DFT results

When the neutral La vacancy in tetragonal LaRh2P2 [No. 129] (40 atoms/cell) is calculated with AM05, the electronic density of states near the Fermi level (within about 0.4 eV) is 0.583 states/eV per atom.

We ran DFT (r2SCAN) on monoclinic Fe3CoPt2Ni6 [No. 6] and found that its electronic density of states near the Fermi level (within about 0.4 eV) is 0.791 states/eV per atom, its spin polarization near the Fermi level is -60.50 %, its maximum atom-resolved spin moment is 3.136 μB and its mixing energy relative to FePtNi2 and FeCoNi2 in the Pm structure is 9.704 meV per atom.

We ran hybrid DFT (HSE06) on the neutral H interstitial in orthorhombic Mg5Sc6Al [No. 65] (36 atoms/cell) and found that its electronic density of states near the Fermi level (within about 0.4 eV) is 0.660 states/eV per atom.

We ran DFT (r2SCAN) on Te substituting for W in WAlO4 [Cmmm] (1 in 4) and found that its electronic density of states near the Fermi level (within about 0.4 eV) is 0.193 states/eV per atom.

We ran MS2 on tetragonal Sc8BiSb5 [No. 82] and found that its electronic density of states near the Fermi level (within about 0.4 eV) is 0.941 states/eV per atom.

When tetragonal Pd6NiSn [No. 123] is calculated with DFT-PBEsol (remark: doubtful: the average over energy may be far from the value at the Fermi level itself, and can even change the other way), the electronic density of states near the Fermi level (within about 0.4 eV) is 1.340 states/eV per atom.

When neutral antisite Sc on the Ir sublattice in rhombohedral Sc2Fe3Ir [No. 166] (24 atoms/cell) is calculated with hybrid DFT (HSE06), the electronic density of states near the Fermi level (within about 0.4 eV) is 0.389 states/eV per atom, the spin polarization near the Fermi level is -24.31 %, the net magnetic moment of the simulation cell (spin only) is 23.1 μB and the maximum atom-resolved spin moment is 3.018 μB.

When Zr2Ir [I4/mcm] is calculated with DFT-PBEsol, the electronic density of states near the Fermi level (within about 0.4 eV) is 1.126 states/eV per atom.

When La substituting for Sc in Sc4Ir7Ge6 [Im-3m] (1 in 8) is calculated with hybrid DFT (HSE06), the electronic density of states near the Fermi level (within about 0.4 eV) is 0.302 states/eV per atom.

When hexagonal Y2PtSi3 [No. 191] is calculated with r2SCAN+SOC, the electronic density of states near the Fermi level (within about 0.4 eV) is 0.310 states/eV per atom.

We ran hybrid DFT (HSE06) on Ca substituting for Mn in MnSn2 [I4/mcm] (12.5% Ca) and found that its electronic density of states near the Fermi level (within about 0.4 eV) is 0.442 states/eV per atom, its spin polarization near the Fermi level is -21.43 %, its net magnetic moment of the simulation cell (spin only) is 26.77 μB and its maximum atom-resolved spin moment is 4.362 μB.

We ran DFT (LDA) on a neutral Au-on-Y antisite in YAuBi2 [P4/mmm] (32-atom cell) and found that its electronic density of states near the Fermi level (within about 0.4 eV) is 0.509 states/eV per atom.

When cubic ScZrNi2 [No. 225] is calculated with DFT-PBEsol, the electronic density of states near the Fermi level (within about 0.4 eV) is 0.908 states/eV per atom.

We ran hybrid DFT (HSE06) on the neutral Au vacancy (site 2 of 3) in orthorhombic Au5Cu3 [No. 65] (32 atoms/cell) and found that its electronic density of states near the Fermi level (within about 0.4 eV) is 0.232 states/eV per atom.

When a neutral B interstitial in Mg4Pt5Cu [P4/mmm] (40-atom cell) is calculated with DFT-PBEsol, the electronic density of states near the Fermi level (within about 0.4 eV) is 0.233 states/eV per atom.

When filled skutterudite YRu4P12 is calculated with vdW-DF3-opt2, the electronic density of states near the Fermi level (within about 0.4 eV) is 0.182 states/eV per atom.

When a neutral Zn-on-Mg antisite (next to 3 Mg, 1 Sn and 12 Zn) in Mg3Zn8Sn [P3m1] (36-atom cell) is calculated with DFT-PBEsol, the electronic density of states near the Fermi level (within about 0.4 eV) is 0.290 states/eV per atom.

We ran BEEF-vdW on tetragonal Nd2CuZn4Ga3 [No. 115] and found that its electronic density of states near the Fermi level (within about 0.4 eV) is 1.301 states/eV per atom, its spin polarization near the Fermi level is 65.85 % and its maximum atom-resolved spin moment is 3.268 μB.

We ran DFT (r2SCAN) on tetragonal Hf2Co6B [No. 123] and found that its electronic density of states near the Fermi level (within about 0.4 eV) is 0.503 states/eV per atom, its spin polarization near the Fermi level is -69.63 % and its maximum atom-resolved spin moment is 0.892 μB.

We ran LDA+SOC on tetragonal ordered Sn0.2Ge0.8 [No. 88] and found that its electronic density of states near the Fermi level (within about 0.4 eV) is 0.053 states/eV per atom.

When the neutral Bi vacancy in tetragonal Ti2MoBi [No. 123] (32 atoms/cell) is calculated with hybrid DFT (HSE06), the electronic density of states near the Fermi level (within about 0.4 eV) is 0.491 states/eV per atom.

When neutral antisite Al on the P sublattice in orthorhombic Ga4AlN4P [No. 44] (50 atoms/cell) is calculated with r2SCAN+D3(BJ)+SOC, the electronic density of states near the Fermi level (within about 0.4 eV) is 0.080 states/eV per atom.

When neutral antisite Al on the Pt sublattice (next to 8 Al and 2 Ir) in orthorhombic IrPt2CuAl8 [No. 21] (36 atoms/cell) is calculated with r2SCAN-L, the electronic density of states near the Fermi level (within about 0.4 eV) is 0.405 states/eV per atom.

When CaLaPdAg [Pm] is calculated with hybrid DFT (HSE06), the electronic density of states near the Fermi level (within about 0.4 eV) is 0.579 states/eV per atom.

We ran DFT-PBEsol on tetragonal MnCo2Al [No. 123] and found that its electronic density of states near the Fermi level (within about 0.4 eV) is 0.617 states/eV per atom, its spin polarization near the Fermi level is 61.29 % and its maximum atom-resolved spin moment is 2.691 μB.

When rhombohedral MoRuCoAl9 [No. 146] is calculated with hybrid DFT (HSE06) (remark: doubtful: the cells may be in different spin or electronic states, so their differences needn't come from the stated change), the electronic density of states near the Fermi level (within about 0.4 eV) is 0.190 states/eV per atom, the spin polarization near the Fermi level is -8.07 % and the maximum atom-resolved spin moment is 1.968 μB.

We ran r2SCAN+SOC on neutral antisite Pt on the Ge sublattice (site 1 of 3) in tetragonal Ca2Pt3AgGe4 [No. 115] (30 atoms/cell) and found that its electronic density of states near the Fermi level (within about 0.4 eV) is 0.448 states/eV per atom.

We ran DFT (r2SCAN) on Ag on the In site in cubic Nb3In [No. 223] (1/8 substitution) and found that its electronic density of states near the Fermi level (within about 0.4 eV) is 1.222 states/eV per atom.

When tetragonal ScZn2Ga2 [No. 139] is calculated with HSE12, the electronic density of states near the Fermi level (within about 0.4 eV) is 0.180 states/eV per atom.

When the neutral Cu vacancy (site 2 of 2) in orthorhombic Ti4AgCu3Al4 [No. 38] (36 atoms/cell) is calculated with HSE12, the electronic density of states near the Fermi level (within about 0.4 eV) is 0.328 states/eV per atom, the spin polarization near the Fermi level is 0.02 %, the net magnetic moment of the simulation cell (spin only) is 18.46 μB and the maximum atom-resolved spin moment is 1.387 μB.

We ran hybrid DFT (HSE06) on rhombohedral BaMg2Ag4Zn [No. 166] and found that its electronic density of states near the Fermi level (within about 0.4 eV) is 0.367 states/eV per atom.

We ran SOGGA on orthorhombic YLuNi2In4 [No. 38] and found that its electronic density of states near the Fermi level (within about 0.4 eV) is 0.449 states/eV per atom and its mixing energy relative to YNiIn2 and LuNiIn2 in the Cmcm structure is 0.139 meV per atom.